Computed values

crystal  symmetry  system  theory  remark  Q_Bader(W), q = 0 [e]  Q_Bader(W), q = -1 [e]
InAl3As4  P-43m  W on In's site, an ordered alloy  r²SCAN  this charge state isn't settled  0.89  0.72